Computed values

| crystal | symmetry | case | theory | remark | result |
|---|---|---|---|---|---|
| SrO2 | Cmcm | -2% uniaxial strain along [100] | GAM | - | energy relative to the unstrained cell 0.554 meV/atom; uniaxial stress, positive in tension -0.330 GPa |
| HfSnS2Te2 | P3m1 | +3% uniaxial strain along [11-20] | r2SCAN+D3(BJ) | doubtful: two programs disagree under rVV10 | energy relative to the unstrained cell 5.965 meV/atom |
| Sc2FeRuIn2 | No. 38 | +3.6% [100] uniaxial strain, lateral dimensions fixed | DFT-PBEsol | - | energy relative to the unstrained cell 14.63 meV/atom; uniaxial stress, positive in tension 7.213 GPa |
| R-Nb2O5 | No. 12 | shear strain of +1.8% between the [010] and [001] directions | DFT (r2SCAN) | - | energy relative to the unstrained cell 0.755 meV/atom; shear stress 0.953 GPa |
| CsO | No. 64 | under uniaxial strain of +2.25% in the [010] direction | GAM | - | energy relative to the unstrained cell 1.056 meV/atom; uniaxial stress, positive in tension 0.604 GPa |
| H4SnP2F2 | C2/m | -2% biaxial strain in the (001) plane | PET-OMAD-S+D3(BJ) (machine-learned potential) | - | energy relative to the unstrained cell 2.228 meV/atom; mean in-plane stress, positive in tension -1.320 GPa |
| zinc-blende GaN | F-43m | -2.4% biaxial strain in the (001) plane, other dimensions held | CHGNet 0.3.0 (machine-learned potential) | - | energy relative to the unstrained cell 19.14 meV/atom; mean in-plane stress, positive in tension -10.80 GPa |
| Ge5Si | P3m1 | +0.8% uniaxial strain along [0001] | PET-OMat-S (machine-learned potential) | - | energy relative to the unstrained cell 0.578 meV/atom; uniaxial stress, positive in tension 1.007 GPa |
| SnGeSeTe | No. 160 | biaxially strained by +1.5% in the (0001) plane | PET-OMAD-S (machine-learned potential) | - | energy relative to the unstrained cell 2.748 meV/atom; mean in-plane stress, positive in tension 1.046 GPa |
| SrCa5O6 | C2/m | -0.5% biaxial strain in the (001) plane | DFT-PBEsol | - | energy relative to the unstrained cell 0.514 meV/atom; mean in-plane stress, positive in tension -1.176 GPa |
| HfAuGa | F-43m | +3% biaxial strain in the (001) plane | DFT-PBEsol | - | energy relative to the unstrained cell 17.34 meV/atom; mean in-plane stress, positive in tension 4.762 GPa |
| GaAl2P2Sb | I-4m2 | -2.4% uniaxial strain along [001] | rSCAN | - | energy relative to the unstrained cell 3.416 meV/atom; uniaxial stress, positive in tension -1.910 GPa |